Simulation summary

| Compound | Symmetry | Case | Functional | Remark | Result |
|---|---|---|---|---|---|
| bixbyite indium sesquioxide | - | substitutional Zr on the In site next to a F interstitial, charge +1, spin 1/2, on the In site with 6 O at a mean 2.19 Å, about C1 symmetry, nucleus: F with 1 Zr at 2.09 Å, 1 In at 2.17 Å and 1 O at 2.23 Å, part of the defect, 2.23 Å from the atom with the most spin | r²SCAN on HSE06 geometries | a lower, rearranged state exists | Voronoi spin population of the atom 0.076 electrons |
| bare Ni(111) surface | - | O atom (in CO; bonded to C) of the adsorbed product of the step CoCp(CO)2 → Co(C5H5)(CO)* + CO*, coverage 1.20 per nm² | r²SCAN ΔSCF on r²SCAN+rVV10 geometries | not checked against measurements; the product may have lower forms | ΔEB(O 1s) + Φ(adsorbate-free surface), relative to gaseous (C5H5)Co(CO)2, O bonded to C -3.32 eV; initial-state part of the O 1s shift (relative to O bonded to C in gaseous CoCp(CO)2, after adding the adsorbate-free surface's work function) -0.14 eV; final-state (screening) part of the O 1s shift (relative to O bonded to C in gaseous CoCp(CO)2, after adding the adsorbate-free surface's work function) -3.18 eV |
| Pb2ZrTiO6 | R3m | interstitial Mn, in the growth that favours it most, with chemical potentials relative to the elements of -1.7 eV for Mn | r²SCAN with HSE06 band edges | a lower state may be missing; not checked against measurements | defect formation energy of the -1 charge state for EF at the valence band edge 8.16 eV; E_form (EF at midgap) 0.82 eV |
| alpha-aluminium oxide | No. 167 | substitutional C on the O site next to a H interstitial, net spin 1 μB at charge +2 and 0 μB at charge +1, in a metastable form at charge +2 | DFT-r2SCAN | one charge is never the lowest (negative U); such barriers missed their lab check, and real ones can be far lower | classical electron trapping barrier from configuration-coordinate potential energy curves, defect charge +2 before capture 2.35 eV; Eb,p (classical, CC diagram, q = +1 before capture) 0.04 eV; Eb (Marcus), hole capture, q = +1 0.05 eV |
| tantalum mononitride | No. 187 | self-supporting film (orientation (0001), thickness 0.72 nm), 5 atomic layers, both faces Ta-terminated, with 6.7 F atoms/nm² adsorbed in an ordered layer on the top face | RPBE on rescaled r²SCAN geometries | this method missed its lab check on elements' work functions | (Φ_top + Φ_bottom)/2 4.66 eV |
| bare anatase TiO2(101) | - | O atom (bonded to Ru; one of 2 alike) of intact adsorbed RuO4, coverage 0.86 per nm² | r²SCAN ΔSCF on r²SCAN+rVV10 geometries | its lab check passed, but had no case like this; less sure, as electrons probably drifted into a level that the hole pulls down | O 1s binding energy (referenced to the vacuum level of the adsorbate-free surface, calibrated to one measured line) 537.93 eV; XPS chemical shift of O 1s from the substrate component 2.34 eV; O 1s core-level shift from the substrate line (final-state part only) -0.40 eV |
| pristine Mo(110) | - | band of the Al-C stretch of CH3 bonded to Al (mixed with the rock of CH3 bonded to Al; one mode per cell) at the reacting site after the step AlMe2(OiPr) → AlMe(OiPr)* + Me*, 1.1 nm² cell | r²SCAN+rVV10 | not checked against measurements; the product may have lower forms | out-of-plane IR intensity per cell 7.7 km/mol |
| gaseous ScCp2H | - | name: bis(cyclopentadienyl)hydridoscandium | binary-encounter-Bethe (BEB) theory on Hartree-Fock orbitals with an ωB97M-V threshold | not checked against measurements | peak total electron-impact ionisation cross-section 25.6 Å²; electron energy E_max at peak ionization cross section 72 eV |
| hydroxylated monoclinic HfO2(001) slab carrying 7.6 bridging OH groups per square nanometer | - | band of the Hf-Cl stretch of Cl bonded to Hf (the lower in wavenumber of 2 such; one mode per cell) at the reacting site before the step O-H* + O-HfCl3* → (O)2HfCl2* + HCl (earlier: HfCl4 binds at O-H and loses Cl as HCl; one surface proton had also moved), 1.1 nm² cell | rev-vdW-DF2 | such values missed their lab check in r2SCAN+rVV10; less sure, as it couples to atoms that were held | ν̃_harm 305 cm-1 |
| SnSSe (Se-Sn-S from the bottom) on PtSe2 bilayer in AbC BcA stacking | - | sites lettered from the bottom, anions in capitals, strained to a common lattice | DFT (LDA) | not checked against measurements | valence band edge referenced to the upper vacuum level -5.892 eV; CBM energy referenced to the top-surface vacuum level -5.555 eV |
| amorphous In-Ga-Zn oxide (In:Ga:Zn = 5:1:6) | - | O atom (bonded to 1 In, 1 Ga and 2 Zn at 1.86 to 2.18 Å), defect-free, quenched sample 5 | LAK on r²SCAN geometries | such values missed their lab check; a learned potential made the glass | ¹⁷O C_Q 3.04 MHz |
| monoclinic (P21/c) HfO2 with Y on 6.25% and Gd on 6.25% of cation sites and compensating vacancies on 3.12% of O sites | - | stress-free, one quasi-random Hf28Y2Gd2O62 cell | r²SCAN+rVV10 | not checked against measurements | energy difference from the polar Pca2_1 phase, E − E(Pca2_1) -19.2 meV per formula unit |
| SiH2Cl2* → SiHCl2* + H* on Si-terminated C54-TiSi2(111) with preadsorbed CH3CH(CH3)O at 4.4 nm⁻² | - | 1.36 nm² cell | rev-vdW-DF2 | this method missed its lab check on clean surfaces' barriers; the surface itself rearranges; the layer rearranges into a higher form than its reference, and a lower one may exist; an adsorbed state may be short-lived; the layer has a lower arrangement that the search missed; counts from the reactant's rearranged layer; the top may be too high, as its layer is in a higher form than the reactant's; the search may have missed a lower arrangement of the layer; getting through the layer probably has a higher barrier | reverse barrier referenced to the products adsorbed separately 0.70 eV |
| wurtzite GaN | P63mc | Li on Ga's site next to S on N's site, net spin 1 μB at charge 0 and 0 μB at charge -1 | DFT-HSE06 | - | configuration coordinate displacement ΔQ for the 0/-1 transition 1.79 amu^½ Å; largest atomic displacement between the 0 and -1 charge states 0.15 angstrom |
| Tb-doped polar orthorhombic ZrO2 (Pca2₁) with Tb on 18.8% of cation sites and charge-compensating vacancies on 4.69% of O sites | - | stress-free, one quasi-random Zr26Tb6O61 cell | DFT-PBEsol | not checked against measurements; the polar phase is strongly distorted; a more distorted form of the stress-free polar phase is lower; 4f levels left out | calculated band gap Eg (counting any defect levels) 3.5 eV |
| bare W(110) surface | - | O atom (bonded to C, and to W of the surface; one of 2 alike) of intact adsorbed tricarbonyl(1,3-cyclohexadiene)ruthenium, coverage 0.88 per nm² | r²SCAN ΔSCF on r²SCAN+rVV10 geometries | not checked against measurements; partly dissociated, with a bond stretched by over 18% | core-level O 1s binding-energy shift (relative to O bonded to C in gaseous Ru(chd)(CO)3, after adding the adsorbate-free surface's work function) -3.53 eV; initial-state part of the O 1s shift (relative to O bonded to C in gaseous Ru(chd)(CO)3, after adding the adsorbate-free surface's work function) -0.39 eV; final-state (screening) part of the O 1s shift (relative to O bonded to C in gaseous Ru(chd)(CO)3, after adding the adsorbate-free surface's work function) -3.14 eV |